YSc6GaN8 (Pmm2), neutral N interstitial (N_{i}), vs. pure elements, 32 atoms/cell | HSE06 (remark: doubtful: it includes the strain energy of another functional's geometry) | defect formation enthalpy ΔH_f 2.36 eV
CdZnO2 (P-4m2), neutral O vacancy (next to 4 Cd), 32-atom cell, from the pure elements | PBEsol | defect formation enthalpy ΔH_f 2.23 eV